DFT results

Compound; Space group; Theory; Heat of formation [eV atom⁻¹]
W₂Ni₂AgAu; Imma, no. 74; DFT-PBEsol; 0.0
CaFeSi₂; Cmcm, no. 63; DFT-PBEsol; -0.4